DFT results

VSi2 (vanadium disilicide), film with its surfaces parallel to the (0001) planes, thickness ~8 Å, Ta replacing the outermost V atoms by DFT-r2SCAN => work function 3.81 eV
ordered In0.5Al0.5Sb [P3m1, #156] by revPBE => theoretical band gap 0.51 eV
ordered Sb2S1.5Te1.5 [C2/m, #12], (010) facet, film 8.2 angstroms in thickness by PW91 (remark: doubtful: it includes the strain energy of another functional's geometry) => γ_surf 0.28 J/m²
Sn2SiGe3 [Cm, #8], (010) facet, film thickness: 6.3 Å, termination: H by SevenNet-l3i5 (machine-learned potential) => surface energy γ relative to the bulk crystal and gas-phase H2 0.540 J/m²